DFT results

With RPBE + transition-state theory with r2SCAN vibrations, we obtain for hafnium disilicide [Cmcm] (off-stoichiometric, +0.2 at.% Si) (remark: the same calculation in r2SCAN missed its lab check on diffusion in compounds; a lower path may exist) a Arrhenius activation energy at 300 °C of the net-transport (not tracer) diffusivity of Si (along c) of 1.17 eV, a log10 of the net-transport (not tracer) diffusivity of Si in cm²/s at 100 °C (along c) of -18.1, a log10 of the net-transport (not tracer) diffusivity of Si in cm²/s at 300 °C (along c) of -12.6 and a log10 of the net-transport (not tracer) diffusivity of Si in cm²/s at 400 °C (along c) of -11.0.

Calculations on pentatungsten trisilicide [I4/mcm] (off-stoichiometric, +0.2 at.% Si) with r2SCAN + transition-state theory with r2SCAN vibrations (remark: this method missed its lab check on diffusion in compounds; leaves out a mechanism that could be faster; a lower path may exist) yield a Arrhenius activation energy at 300 °C of the net-transport (not tracer) diffusivity of Si (along c) of 2.82 eV, a log10 of the net-transport (not tracer) diffusivity of Si in cm²/s at 100 °C (along c) of -38.9, a log10 of the net-transport (not tracer) diffusivity of Si in cm²/s at 300 °C (along c) of -25.6, a log10 of the net-transport (not tracer) diffusivity of Si in cm²/s at 400 °C (along c) of -21.9, a prefactor of the net-transport (not tracer) diffusivity of Si (along c) of 0.2 cm²/s and an activation volume of the net-transport (not tracer) diffusivity of Si (along c) of 1.60 atomic volumes.

Calculations on titanium disilicide [Fddd] (Si-rich by 0.2 at.%, a < b < c) with r2SCAN + transition-state theory with r2SCAN vibrations (remark: this method missed its lab check on diffusion in compounds; leaves out a mechanism that could be faster; a lower path may exist) yield a Arrhenius activation energy at 300 °C of the net-transport (not tracer) diffusivity of Si (along a) of 1.31 eV, a log10 of the net-transport (not tracer) diffusivity of Si in cm²/s at 100 °C (along a) of -20.9, a log10 of the net-transport (not tracer) diffusivity of Si in cm²/s at 300 °C (along a) of -14.8, a log10 of the net-transport (not tracer) diffusivity of Si in cm²/s at 400 °C (along a) of -13.1, a prefactor of the net-transport (not tracer) diffusivity of Si (along a) of 0.0005 cm²/s and an activation volume of the net-transport (not tracer) diffusivity of Si (along a) of 0.29 atomic volumes.